* TiVSi (Pnma): r²SCAN calculated band gap 0.00 eV
* Ca2BiO2(AsO4) (Cmc21): GW (G0W0 from r2SCAN) calculated band gap 5.40 eV
* HfAuIn (F-43m, no. 216): r²SCAN electron density of states mass 1.0 m_e, effective density of conduction states at 300 K 2.7e+19 per cm³, distance to the next conduction band 1.28 eV, hole mass 0.90 m_e, hole density of states mass 4.1 m_e, effective density of valence states at 300 K 2.1e+20 per cm³
* InSn3Bi (Pnma, no. 62): r2SCAN+rVV10 formation energy 0.13 eV/atom